DFT results

1. W in place of Ti at the head-to-tail 90° domain wall on (101) in tetragonal PbTiO3, charge +2, defect at (0.5, 0.5, 0.5) of the non-polar parent's cell, one defect per 89 Å² of wall: PBEsol on r²SCAN+rVV10 geometries (remark: not checked against measurements; a lower bound) energy barrier for moving the defect-free domain wall over the same wall area 0.047 eV
2. Mg-for-Ga substitution at the (112̄0) 180° domain wall of wurtzite-structure GaN, the armchair inversion boundary, charge -1, one defect per 114 Å² of wall, wall moving held flat: r²SCAN+rVV10 (remark: not checked against measurements) energy barrier for moving the defect-free domain wall over the same wall area 2.263 eV